crystal; space group; theory; ΔH_f [eV per atom]
Ba2Ge2As3P; C2; PBEsol; -0.57